{"formula": "L21 MnAu2Al", "xc": "PBEsol", "heat of formation [eV/atom]": -0.2}